Simulation summary

Formula & Space group & System & Method & Remark & Result \\
\hline
initially bare Pd(111), after adsorbing 7.6 H per nm² & - & reaction H(g) → H(surface), 0.79 nm² cell & r²SCAN+rVV10 & this method missed its lab check; its electronic state is in doubt; r2SCAN+rVV10's magnetism here may be an artefact & avg. reaction energy, zero to current coverage -2.95 eV \\
the reaction cyclo[CCH2CHCHCHCHCHCH]* → cyclo[CCHCHCHCHCHCHCH]* + H* on Al-terminated θ-CuAl2(001) & - & - & RPBE//rev-vdW-DF2 & not checked against measurements & ΔE of reaction with adsorbates at infinite separation 0.21 eV \\
IrO(EtCp) adsorbed on Ir(111) & - & - & RPBE//rev-vdW-DF2 & the same calculation in rev-vdW-DF2 missed its lab check & reaction energy to form it from solid iridium and gaseous CH$_4$, H$_2$O and H$_2$ 9.16 eV \\
diamond-cubic Ge & Fd-3m & interstitial C, net spin 0 μB at charge 0 and 1 μB at charge -1 & HISS & the spin is unsure; a lower electronic state was found; such values missed their lab check & reorganization energy in charge state 0, from the optimized geometry of charge state -1 1.06 eV; reorganization energy in charge state -1, from the optimized geometry of charge state 0 0.21 eV \\
clean (111) surface of copper & - & tetrakis(dimethylamido)zirconium adsorbed on a full inhibitor layer of acetic acid (bound by AcOH → C2H3O2* + ½ H2; 6.7 per nm²), A = 1.48 nm² per cell & transition-state theory on optB88-vdW//r²SCAN+rVV10 & not checked against measurements; with estimated vibrations & log10 of the rate constant for non-dissociative desorption in s⁻¹ at 150 °C 11.0; log10 of the rate constant for non-dissociative desorption in s⁻¹ at 250 °C 12.5 \\
non-crystalline InGaZnO$_4$ formed by cooling at 270 kelvin per picosecond & - & Zn atom (neighbours O at 1.89, 1.94 and 2.07 Å; H at 1.71 Å; nearest metal Ga at 2.66 Å; 1.71 Å from the defect) at interstitial H (charge -1; as H on metal; nearest metals Zn at 1.7 Å, In at 1.8 Å, Zn at 2.9 Å, Ga at 3.2 Å and In at 3.4 Å) & HSE06 on r²SCAN geometries & such values missed their lab check; a learned potential made the glass; usually not the lowest form at this charge; includes a lasting rearrangement of the glass & ⁶⁷Zn C_Q -23.1 MHz; quadrupolar asymmetry parameter η$_Q$ 0.39 \\
self-trapped holes (a peroxide at charge +2) in amorphous Ga-Zn oxide (Ga:Zn = 5:1) & - & on atoms within a few Å of an O site at the top of the valence band, originally bonded to Ga at 1.81 Å, Zn at 1.88 Å, Zn at 1.96 Å, Fermi level at the conduction band minimum, against the perfect film & DD-PBE0 & a learned potential made the glass; not checked against measurements, and a related check on crystals missed; a single hole may be bound too weakly; one site in one model & formation energy in charge state +1 3.16 eV \\
gas-phase reaction Si2H6 + NH3 → SiH3(NH2) + SiH4 & - & - & PBE0-D3(BJ) & not checked against measurements; the barrier from the reactants' complex may be much higher & one-step enthalpic barrier at 298 K, measured from the isolated reactants 147.2 kJ mol⁻¹; ΔS‡ (298 K, 1 bar), one step, relative to separated reactants -126 J/(mol K) \\
gaseous PH2Br & - & name: bromophosphine & CCSD(T)//ωB97X-D3(BJ) & not checked against measurements & adiabatic ionisation potential (AIP) 9.54 eV; AEA 0.94 eV; anion VDE 2.36 eV \\
HBr adsorbed on bare Ti(0001) & - & coverage 0.84 per nm², intact & r²SCAN+rVV10 & the slab's magnetism is unchecked; the slab's magnetism is probably much exaggerated; at best metastable, as a reacted form is lower in r2SCAN+rVV10 & substrate deformation energy E$_{def}$,sub 0.05 eV; ΔE$_{def}$ of the adsorbate 0.01 eV; adsorbate-slab interaction energy, excluding deformation energies -0.41 eV; non-local van der Waals contribution to the adsorption energy -0.15 eV; change in vibrational zero-point energy (ZPE) due to adsorption 0.01 eV; highest harmonic wavenumber of the adsorbate 2368 cm^-1 \\
Y,Ge-codoped polar orthorhombic (Pca2_1) Hf$_{0.5}$Zr$_{0.5}$O$_2$ with Y on 12.5% and Ge on 6.25% of the cation sites and compensating vacancies on 3.12% of the O sites & - & no applied stress, random alloy modelled by one Hf$_{13}$Zr$_{13}$Y$_4$Ge$_2$O$_{62}$ SQS, single-domain, axis convention: 1 the longest axis, 3 parallel to P on the fluorite-referenced branch & r2SCAN meta-GGA & not checked against measurements & C$_{44}$ 62 GPa; C$_{55}$ 61 GPa; C$_{66}$ 92 GPa \\
gaseous Zr(OtBu)⁻ & - & triplet, anion of: (tert-butoxo)zirconium & ωB97X-D3(BJ) & - & Zr Hirshfeld charge -0.63 e; Hirshfeld charge of the tert-butoxy group -0.37 e; Hirshfeld spin population on the Zr atom 1.96; net spin population on the t-butoxy moiety from Hirshfeld partitioning 0.04 \\
oxygen vacancy (V_O) close to the interface between amorphous SiO$_2$ and amorphous InGaZnO$_4$ (model 2) & - & 0.5 Å into the amorphous InGaZnO4 from interface 2, total charge +2, reaction: H in the O vacancy + H on a nearby anion → the vacancy + H2 & r²SCAN + harmonic transition-state theory & one path at one site in one model; an end point may not be fully relaxed; more than one step, with one saddle converged; only H's modes are counted; no tunnelling; not checked against measurements & KIE (k$_H$/k$_D$) of the forward reaction at 125 °C 3.3; KIE (k$_H$/k$_D$) of the forward reaction at 400 °C 1.9; deuterium kinetic isotope effect (k$_H$/k$_D$) for the backward reaction at 125 °C 1.4; deuterium kinetic isotope effect (k$_H$/k$_D$) for the backward reaction at 400 °C 1.4 \\
gaseous AsF2Br & - & name: bromodifluoroarsine & binary-encounter-Bethe (BEB) theory on Hartree-Fock orbitals with an ωB97M-V threshold & not checked against measurements & k$_{iz}$ (Maxwellian, T$_e$ = 2 eV) 1.3e-16 m³/s; k$_{iz}$ (Maxwellian, T$_e$ = 3 eV) 1.3e-15 m³/s; k$_{iz}$ (Maxwellian, T$_e$ = 5 eV) 9.2e-15 m³/s; k$_{iz}$ (Maxwellian, T$_e$ = 10 eV) 5.2e-14 m³/s \\
solid Er(phen)(acac)3 & - & P21/c molecular crystal with 4 formula units in the primitive unit cell & rev-vdW-DF2 & this method missed its lab check on differences between like compounds; this functional's sublimation energies depend on the pseudopotentials & E$_{sub}$ (no ZPE or thermal corrections) 192.6 kJ mol⁻¹; heat of sublimation at 298 K (approximated as static energy − 2RT) 187.6 kJ mol⁻¹; static sublimation energy without molecular relaxation 206.3 kJ mol⁻¹; energy change upon gas-phase geometry optimization of a molecule extracted from the crystal -13.7 kJ mol⁻¹ \\
the gas-phase reaction LaCl2(NEt2) → LaCl2 + NEt2 & - & - & PBE0-D3(BJ) & not checked against measurements & bond strength as the dissociation enthalpy at T = 298 K 354.8 kJ mol⁻¹; entropy of reaction, ΔS$_{rxn}$ (T = 298 K, P = 1 bar) 169 J/(mol K) \\